Calculated properties

We ran G0W0@ωB97X-D3(BJ)//ωB97X-D3(BJ) on gaseous Ag(PF3) (name: (trifluorophosphine)silver) (remark: not checked against measurements) and found that its ionisation energy of occupied level 13, counted from the highest, degenerate levels grouped is 39.7 eV.
We ran r2SCAN on Cl_O in monoclinic zirconia (P21/c) (charge +1, at a 3-fold site of O, C1 symmetry, atom: the defect's Cl, with 3 Zr and 9 O as neighbours) and found that its Einstein frequency along the stiffest axis (all other atoms fixed) is 436 cm⁻¹, its Einstein-oscillator wavenumber ν̃_E for one atom vibrating along its second-stiffest axis in an otherwise rigid lattice is 276 cm⁻¹ and its lowest principal Einstein frequency of the atom with the rest of the lattice held fixed is 192 cm⁻¹.
When the reaction Ir(C2H4)2(acac)(g) + 7 O3(g) → Ir(s) + 9 CO(g) + 15/2 H2(g) + 7 O2(g) (acac: acetylacetonate) is calculated with r2SCAN+rVV10//rev-vdW-DF2 (remark: this method missed its lab check, putting depositions too far uphill), the electronic reaction energy ΔE_r is -14.01 eV, the Δ_rG at 200 °C, p_i = 1 bar for every gas is -26.39 eV, the Δ_rG at 300 °C, p_i = 1 bar for every gas is -28.58 eV and the Δ_rG at 400 °C, p_i = 1 bar for every gas is -30.77 eV.
We ran harmonic transition-state theory on RPBE//rev-vdW-DF2 on the reaction IrCl(CO)3* → IrCl(CO)2* + CO* on Al/Ir-terminated IrAl(110) precovered with 2.0 CH3CH(CH2)CH3 per nm² (1.02 nm² cell) (remark: may be too fast, as any rise to the separated fragments isn't counted; further bonds break past the saddle) and found that its log₁₀ of the reaction probability per gas-surface collision at 300 °C, without blocking by the layer is 0.0.
We ran r2SCAN on SnS-type Janus monolayer Pb2SSe having Pb–S atoms on the top face and Pb–Se atoms on the bottom face (zero polar displacement, variable-cell relaxed) (remark: not checked against measurements) and found that its energy relative to the polar phase is 6.05 meV per 4-atom cell.
We ran harmonic transition-state theory on rev-vdW-DF2 on the reaction Ni(tmeda)Cl2* → Ni(tmeda)Cl* + Cl* on Al/Ni-terminated NiAl(110) precovered with 21.9 Ni per nm² (1.64 nm² cell, tmeda: tetramethylethylenediamine) (remark: this method missed its lab check on clean surfaces' barriers; may be too fast, as any rise to the separated fragments isn't counted; further bonds break past the saddle) and found that its log10 of the reaction probability per gas-surface collision at 300 °C is 0.0.
When a short-circuited TiN(111)/HfO2(001)/TiN(111) capacitor with a polar Pca2_1 film and Ti-terminated electrodes (8 cation planes thick, rock-salt TiN strained to fit the film, abrupt single-domain model, polarization counted from cubic fluorite, with 1 O added for each outermost cation at its top interface, at the bottom electrode) is calculated with LDA on r2SCAN+rVV10 geometries (remark: the same calculation in r2SCAN+rVV10 missed its lab check; includes any change in the interface's bonding), the Δφ_Bn on switching P from pointing toward the electrode to pointing away from it is -0.20 eV.
When polar orthorhombic (Pca21) Hf0.5Zr0.5O2 with Ba on 3.12% of the cation sites and compensating vacancies on 1.56% of the O sites (clamped to the polar phase's (111) plane at -2% biaxial strain, in its own lowest orientation, one quasi-random Zr16Hf15BaO63 cell) is calculated with r2SCAN (remark: not checked against measurements), the calculated energy band gap (counting any defect levels) is 4.34 eV.